Computed values

Formula; Theory; Remark; Static dielectric constant
a-H-C-Si (30 at.% C and 30 at.% Si, balance H, density 1.996 g/cm³); r2SCAN; a learned potential made the glass; 6.69